[HSE06 ΔSCF] amorphous Al2O3 on amorphous InGaZnO4, Zn atom (bonded to 3 O at 1.90 to 1.92 Å; 2.7 Å from the defect's centre; 1.7 Å into the amorphous InGaZnO4 from the interface) at an O vacancy with added S (charge +6; 2.3 Å into the amorphous InGaZnO4 from the interface) in a stack (remark: atoms' shifts narrowly missed their lab check; one small model of the interface; includes a wider rearrangement of the stack; an unsure alignment; atoms move off their sites; the passivant doesn't stay bonded at the defect): Zn 2p chemical shift from the average binding energy in the bulk-like region of the amorphous InGaZnO4 in the absence of the defect = 1.69 eV
[HSE06 ΔSCF on r2SCAN geometries] amorphous In-Ga-Zn oxide (In:Ga:Zn = 3:2:1), Zn atom (with a share of the trapped electrons; neighbours O at 1.91, 2.01 and 2.17 Å; nearest metal Ga at 2.39 Å; 1.48 Å from the defect) at an O vacancy with one H 3.5 Å away (charge -1; as H on metal; the missing O was bonded to 1 Ga and 3 Zn; the metals nearest to the vacant site are Zn at 1.5 Å, Ga at 1.7 Å, Zn at 2.0 Å, In at 3.3 Å and Ga at 3.5 Å) (remark: not checked against measurements; a learned potential made the glass; metals trap two of the electrons, and in HSE06 such forms are almost never as stable as charge +1; without the cell's charged background, about 0.2 eV higher per unit of positive charge): EB(Zn 2p) − ⟨EB(Zn 2p, defect-free film)⟩ = 0.07 eV
[LAK ΔSCF on r2SCAN geometries] amorphous oxide with a metal composition of In:Ga:Zn = 1:1:4, Zn atom (with a share of the trapped electrons; neighbours O at 1.98, 2.04 and 2.13 Å; nearest metal Ga at 2.56 Å; 1.64 Å from the defect) at an O vacancy with one H 2.1 Å away (charge -1; as H on metal; the missing O was bonded to 1 Ga and 2 Zn; the metals nearest to the vacant site are Ga at 1.5 Å, Zn at 1.6 Å, Zn at 1.9 Å, Ga at 3.3 Å and Zn at 3.4 Å) (remark: not checked against measurements; a learned potential made the glass; it may ionize in a larger cell; metals trap two of the electrons, and in HSE06 such forms are almost never as stable as charge +1; without the cell's charged background, about 0.2 eV higher per unit of positive charge): EB(Zn 2p) − ⟨EB(Zn 2p, defect-free film)⟩ = 0.15 eV
[r2SCAN ΔSCF] gallium zinc oxide (amorphous, 1 Ga per 1 Zn), Zn atom (with a share of the trapped electrons; neighbours O at 1.87, 2.13 and 2.18 Å; nearest metal Ga at 2.48 Å; 1.41 Å from the defect) at an O vacancy (charge 0; the missing O was bonded to 1 Ga and 2 Zn; nearest metals Zn at 1.4 Å, Ga at 1.7 Å, Zn at 1.9 Å, Ga at 3.1 Å and Ga at 3.4 Å) (remark: not checked against measurements; a learned potential made the glass): EB(Zn 2p) − ⟨EB(Zn 2p, defect-free film)⟩ = 0.31 eV
[HSE06 ΔSCF on r2SCAN geometries] low-density a-InGaZnO4 model with ρ = 5.53 g·cm⁻³, metal atom (of those within 4 Å) whose 1s level changes most at an O vacancy (charge +2) (remark: not checked against measurements; a learned potential made the glass; without the cell's charged background, about 0.2 eV higher per unit of positive charge; some sites include a lasting rearrangement of the glass): ΔEB(Zn 2p) relative to the Zn average in the defect-free film (mean of the 3 sites coordinated to 4 O) = 0.36 eV
[r2SCAN ΔSCF] GaAs (gallium arsenide), zinc atom occupying a gallium lattice site neighboring an arsenic-on-gallium antisite defect, charge +1, atom: Zn with 4 As at 2.42 to 2.48 Å, part of the defect (remark: such values missed their lab check, which had only other elements; one k-point can split like atoms by about 0.3 eV): Zn 2p XPS chemical shift vs. Zn on the Ga site (q = -1) = 0.55 eV, initial-state contribution to the Zn 2p core-level shift relative to substitutional Zn on the Ga site in charge state -1 = 0.59 eV, final-state contribution to the Zn 2p core-level shift relative to Zn on the Ga site in charge state -1 = -0.04 eV
[r2SCAN ΔSCF] AlN (aluminum nitride), nitrogen vacancy neighboring a zinc atom occupying an aluminum lattice site, charge +2, atom: Zn with 3 N at 1.93 to 1.94 Å, part of the defect (remark: such values missed their lab check, which had only other elements): Zn 2p XPS chemical shift vs. Zn on the Al site (q = -1) = 2.30 eV, initial-state contribution to the Zn 2p core-level shift relative to substitutional Zn on the Al site in charge state -1 = 2.47 eV, final-state contribution to the Zn 2p core-level shift relative to Zn on the Al site in charge state -1 = -0.17 eV
[r2SCAN ΔSCF] β-gallium oxide, zinc atom occupying a gallium lattice site neighboring a sulfur atom occupying an oxygen lattice site, charge +3, on the Ga site with 6 O at 1.94 to 2.08 Å and the O site with 4 Ga at 1.87 to 2.07 Å, atom: Zn with 4 O at 1.86 to 2.23 Å and 1 S at 2.31 Å, part of the defect (remark: such values missed their lab check, which had only other elements): Zn 2p XPS chemical shift vs. Zn on the Ga site (q = -1) = 2.20 eV, initial-state contribution to the Zn 2p core-level shift relative to substitutional Zn on the Ga site in charge state -1 = 2.84 eV, final-state contribution to the Zn 2p core-level shift relative to Zn on the Ga site in charge state -1 = -0.64 eV
[HSE06 ΔSCF on r2SCAN geometries] amorphous In-Zn oxide (In:Zn = 1:2), Zn atom (with a share of the trapped electrons; neighbours O at 1.88 and 1.95 Å; nearest metal Zn at 2.44 Å; 2.88 Å from the defect) at an O vacancy holding one H (charge -1; as H on metal; the missing O was bonded to 4 Zn; nearest metals Zn at 1.8 Å, Zn at 1.8 Å, Zn at 2.0 Å, Zn at 2.1 Å and Zn at 2.9 Å) (remark: not checked against measurements; a learned potential made the glass; it may ionize in a larger cell; metals trap two of the electrons, and in HSE06 such forms are almost never as stable as charge +1; without the cell's charged background, about 0.2 eV higher per unit of positive charge): EB(Zn 2p) − ⟨EB(Zn 2p, defect-free film)⟩ = 0.06 eV
[LAK ΔSCF on r2SCAN geometries] indium zinc oxide (amorphous, 1 In per 3 Zn), Zn atom (neighbours O at 1.81, 1.90 and 1.92 Å; nearest metal Zn at 2.76 Å; 2.36 Å from the defect) at an O vacancy (charge +2; the missing O was bonded to 1 In and 3 Zn; nearest metals Zn at 2.4 Å, In at 2.4 Å, Zn at 2.5 Å, Zn at 2.7 Å and Zn at 2.9 Å) (remark: not checked against measurements; a learned potential made the glass; without the cell's charged background, about 0.2 eV higher per unit of positive charge): EB(Zn 2p) − ⟨EB(Zn 2p, defect-free film)⟩ = 0.86 eV
[r2SCAN ΔSCF] gallium zinc oxide (amorphous, 1 Ga per 2 Zn), Zn atom (with a share of the trapped electrons; neighbours O at 1.94, 2.08 and 2.15 Å; nearest metal Zn at 2.46 Å; 4.96 Å from the defect) at interstitial H (charge -1; as a hydroxyl; nearest metals Zn at 2.4 Å, Zn at 2.4 Å, Zn at 2.7 Å, Zn at 2.9 Å and Ga at 3.3 Å) (remark: not checked against measurements; a learned potential made the glass; metals trap two of the electrons, and in HSE06 such forms are almost never as stable as charge +1; includes a lasting rearrangement of the glass; without the cell's charged background, about 0.2 eV higher per unit of positive charge): EB(Zn 2p) − ⟨EB(Zn 2p, defect-free film)⟩ = 0.10 eV
[r2SCAN ΔSCF on HSE06 geometries] amorphous SiO2 on amorphous InGaZnO4, Zn atom (bonded to 4 O at 1.95 to 2.19 Å and 1 Cl at 2.38 Å; bonded to the added Cl; 2.2 Å into the amorphous InGaZnO4 from the interface) at an O vacancy with added Cl (charge +1; 3.3 Å into the amorphous InGaZnO4 from the interface) in a stack (remark: atoms' shifts narrowly missed their lab check; one small model of the interface; includes a wider rearrangement of the stack): ΔEB(Zn 2p) relative to the same atom in the defect-free system = 0.76 eV
[r2SCAN ΔSCF] amorphous oxide with a metal composition of In:Ga:Zn = 3:1:1, Zn atom (neighbours O at 1.88, 1.91, 2.03 and 2.13 Å; nearest metal Ga at 3.01 Å), defect-free, quenched sample 8 (remark: not checked against measurements; a learned potential made the glass): EB(Zn 2p) − ⟨EB(Zn 2p, defect-free film)⟩ = 0.21 eV
[HSE06 ΔSCF] amorphous HfO2 on an amorphous InGaZn4O7 substrate, Zn atom (bonded to 4 O at 1.94 to 2.19 Å; 2.5 Å from the defect's centre; 1.1 Å into the amorphous InGaZn4O7 from the interface) at an O vacancy with added H (charge +3; 1.0 Å into the amorphous HfO2 from the interface) in a stack (remark: atoms' shifts narrowly missed their lab check; one small model of the interface; includes a wider rearrangement of the stack; atoms move off their sites; the passivant doesn't stay bonded at the defect): Zn 2p chemical shift from the average binding energy in the bulk-like region of the amorphous InGaZn4O7 in the absence of the defect = 0.64 eV
[HSE06 ΔSCF on r2SCAN geometries] zinc-blende ZnS (space group F-43m), Na on Zn's site next to a vacancy of S, charge +1, atom: Zn with 3 S at 2.24 to 2.25 Å, 3.0 Å from the defect (remark: such values missed their lab check, which had only other elements): Zn 2p core-electron binding energy shift (ΔCEBE) relative to the pristine lattice = 1.17 eV
[r2SCAN ΔSCF] amorphous oxide with a metal composition of In:Ga:Zn = 2:3:1, Zn atom (with a share of the trapped electrons; neighbours O at 1.94, 1.99 and 2.00 Å; nearest metal In at 2.82 Å; 3.69 Å from the defect) at interstitial H (charge -1; as a hydroxyl; nearest metals Ga at 2.5 Å, In at 2.7 Å, In at 2.8 Å, In at 3.0 Å and Ga at 3.0 Å) (remark: not checked against measurements; a learned potential made the glass; it may ionize in a larger cell; metals trap two of the electrons, and in HSE06 such forms are almost never as stable as charge +1; without the cell's charged background, about 0.2 eV higher per unit of positive charge): EB(Zn 2p) − ⟨EB(Zn 2p, defect-free film)⟩ = -0.44 eV
[r2SCAN ΔSCF] indium zinc oxide (amorphous, 1 In per 5 Zn), Zn atom (neighbours O at 1.91, 1.97, 2.00 and 2.04 Å; nearest metal Zn at 2.66 Å), defect-free, quenched sample 4 (remark: not checked against measurements; a learned potential made the glass): EB(Zn 2p) − ⟨EB(Zn 2p, defect-free film)⟩ = -0.10 eV
[LAK ΔSCF on r2SCAN geometries] amorphous Ga-Zn oxide (Ga:Zn = 1:5), Zn atom (with a share of the trapped electrons; neighbours O at 1.92 and 1.95 Å; nearest metal Zn at 2.48 Å; 1.55 Å from the defect) at an O vacancy (charge 0; the missing O was bonded to 4 Zn; nearest metals Zn at 1.5 Å, Zn at 1.5 Å, Zn at 1.9 Å, Zn at 2.4 Å and Zn at 3.4 Å) (remark: not checked against measurements; a learned potential made the glass): EB(Zn 2p) − ⟨EB(Zn 2p, defect-free film)⟩ = 0.56 eV
[HSE06 ΔSCF] amorphous Al2O3 on amorphous In3GaZn2O8, Zn atom (bonded to 4 O at 1.91 to 2.00 Å; 2.4 Å from the defect's centre; 6.6 Å into the amorphous In3GaZn2O8 from the interface) at interstitial H (charge +1; 6.8 Å into the amorphous In3GaZn2O8 from the interface) in a stack (remark: atoms' shifts narrowly missed their lab check; one small model of the interface): Zn 2p chemical shift from the average binding energy in the bulk-like region of the amorphous In3GaZn2O8 in the absence of the defect = 0.55 eV
[HSE06 ΔSCF on r2SCAN geometries] amorphous In-Zn oxide (In:Zn = 2:1), Zn atom (neighbours O at 1.97, 1.98, 2.03 and 2.04 Å; nearest metal Zn at 3.03 Å), defect-free, quenched sample 7 (remark: not checked against measurements; a learned potential made the glass): EB(Zn 2p) − ⟨EB(Zn 2p, defect-free film)⟩ = -0.04 eV
[HSE06 ΔSCF on r2SCAN geometries] amorphous oxide with a metal composition of In:Ga:Zn = 1:3:6, Zn atom (with a share of the trapped electrons; neighbours O at 1.95, 2.15 and 2.17 Å; nearest metal Zn at 2.40 Å; 1.77 Å from the defect) at an O vacancy holding one H (charge -1; as H on metal; the missing O was bonded to 4 Zn; nearest metals Zn at 1.6 Å, Zn at 1.8 Å, Zn at 1.8 Å, Zn at 2.3 Å and Zn at 3.1 Å) (remark: not checked against measurements; a learned potential made the glass; metals trap two of the electrons, and in HSE06 such forms are almost never as stable as charge +1; without the cell's charged background, about 0.2 eV higher per unit of positive charge): EB(Zn 2p) − ⟨EB(Zn 2p, defect-free film)⟩ = 0.12 eV
[HSE06 ΔSCF on r2SCAN geometries] indium zinc oxide (amorphous, 1 In per 1 Zn), Zn atom (neighbours O at 1.92, 1.96 and 1.97 Å; H at 1.73 Å; nearest metal Zn at 2.86 Å; 1.73 Å from the defect) at interstitial H (charge -1; as H on metal; nearest metals Zn at 1.7 Å, In at 1.9 Å, Zn at 2.9 Å, Zn at 3.3 Å and Zn at 3.4 Å) (remark: not checked against measurements; a learned potential made the glass; usually not the lowest form at this charge; includes a lasting rearrangement of the glass; without the cell's charged background, about 0.2 eV higher per unit of positive charge): EB(Zn 2p) − ⟨EB(Zn 2p, defect-free film)⟩ = 0.19 eV
[r2SCAN ΔSCF] amorphous oxide with a metal composition of In:Ga:Zn = 2:1:3, Zn atom (neighbours O at 1.96, 1.99 and 1.99 Å; H at 1.65 Å; nearest metal Zn at 2.81 Å; 1.65 Å from the defect) at an O vacancy holding two H (charge +2; as one H on metal and a hydroxyl; the missing O was bonded to 1 Ga and 3 Zn; nearest metals Zn at 1.9 Å, Zn at 2.0 Å, Zn at 2.3 Å, Ga at 3.1 Å and Zn at 3.4 Å) (remark: not checked against measurements; a learned potential made the glass; without the cell's charged background, about 0.2 eV higher per unit of positive charge): EB(Zn 2p) − ⟨EB(Zn 2p, defect-free film)⟩ = -0.11 eV
[r2SCAN ΔSCF] amorphous In-Ga-Zn oxide (In:Ga:Zn = 1:1:2), Zn atom (neighbours O at 1.89, 1.95 and 1.95 Å; H at 1.61 Å; nearest metal In at 2.88 Å; 1.61 Å from the defect) at an O vacancy holding one H (charge -1; as H on metal; the missing O was bonded to 1 In, 1 Ga and 2 Zn; nearest metals In at 1.6 Å, Ga at 1.6 Å, Zn at 2.5 Å, Ga at 2.9 Å and Zn at 2.9 Å) (remark: not checked against measurements; a learned potential made the glass; metals trap two of the electrons, and in HSE06 such forms are almost never as stable as charge +1; without the cell's charged background, about 0.2 eV higher per unit of positive charge): EB(Zn 2p) − ⟨EB(Zn 2p, defect-free film)⟩ = -0.50 eV